Sc₂Te₃ in R-3 | r2SCAN+rVV10 | shear modulus: 28.2 GPa | modulus of elasticity in tension: 69.1 GPa | Poisson's ratio: 0.23 | ρ: 5.24 g/cm³ | incompressibility K: 41.9 GPa | universal anisotropy index A^U: 0.04; vs measured: Sc2Te3 (phase not stated): density 5.29 g/cm³
Au₈Al₂Sn in C2/m | r2SCAN meta-GGA | average QTAIM charge of Au: -0.60 e | average QTAIM charge of Al: 1.99 e | average QTAIM charge of Sn: 0.78 e
EuHg₂In in Fm-3m | r2SCAN meta-GGA | free-carrier plasma frequency: 5.18 eV | vF,rms: 7.65 ×10⁵ m/s | electrical resistivity times electron MFP: 14.7 ×10⁻¹⁶ Ω m²
Li₂SrOs₂O₇ in I4/mmm | r2SCAN shifted to the HSE06 gap | calculated absorption threshold measured from the band-gap energy: 0.50 eV | direct optical absorption onset E_onset at 10 μm⁻¹: 2.64 eV | absorption coefficient at 589 nm from direct transitions: 0.00 per μm | ideal solar cell efficiency for a 0.5 μm thick absorber with direct absorption only: 9.8 %
BaNiGa₆ in P4/mmm | r2SCAN meta-GGA | unscreened intraband plasma energy: 5.06 eV | minimum unscreened plasma energy over polarizations: 3.35 eV | lowest plasmon frequency: 12.77 eV | −ε′/ε″ (633 nm): 0.03 | fraction of incident sunlight absorbed by an opaque specimen: 38 % | light transmittance τv of a 10 nm layer: 24 %
Sc₄NbRu₅ in P4/mmm | r2SCAN meta-GGA | EFG Vzz (Nb): 0.33 ×10²¹ V/m² | asymmetry parameter of the electric field gradient at Nb: 0.00 | Nb NQCC (absolute value): 2.53 MHz | highest-frequency Nb NQR line: 0.422 MHz
TiCoAl in Pnma | r2SCAN meta-GGA | maximum ρλ over the transport axes: 28.1 ×10⁻¹⁶ Ω m²
KLiFe₂I₈ in C2/m | r2SCAN+U+rVV10 | K 3p orbital occupancy per atom: 6.0 | barycentre of the filled part of the K 3p band referenced to the valence band edge Ev: -13.15 eV | Fe 3d orbital occupancy per atom: 6.1 | barycentre of the filled part of the Fe 3d band referenced to the valence band edge Ev: -5.60 eV | I 5p orbital occupancy per atom: 5.5 | barycentre of the filled part of the I 5p band referenced to the valence band edge Ev: -1.50 eV
Mg2Pd3Ag in P-3m1 | r2SCAN meta-GGA | nearest-neighbour Mg–Pd distance: 2.68 Å | nearest-neighbour Pd–Ag distance: 2.74 Å
TaCrAl in Amm2 | r2SCAN meta-GGA | total magnetic moment per atom: 0.00 μB per atom
AcWO₄F in C2/m | r2SCAN meta-GGA | formation energy per atom: -3.16 eV atom⁻¹
Sb2O(SO4)2 in P41212 | r2SCAN meta-GGA | incompressibility: 20 GPa